First-principles data

Within HSE06, ordered Ga0.4Al0.6Sb0.8P0.2 [Cm, monoclinic] is found to have a ΔE_mix vs. Cm Ga2Al3Sb5 and Cm Ga2Al3P5 of 37.63 meV per atom.